DFT results

When the initial uptake of MoO2Cl2 after the inhibitor (dimethylamino)trimethylsilane (100 Pa; a layer with a one-molecule gap in each cell wherever it stays) on bare W(110) versus amorphous HfO2 with 6.7 OH per nm² (precursor at 10 Pa) is calculated with transition-state theory on r²SCAN+rVV10 (no better than guessing on published processes) (remark: this method missed its lab check on sticking probabilities; first steps on ideal surfaces, not a film's selectivity; one patch of a glass that a learned potential made; this approach missed its lab check on selectivity; uptake on W(110) may be too high), the log10 of the uptake selectivity for W(110) over HfO<sub>2</sub> (ratio of rates) at 250 °C is 0.0.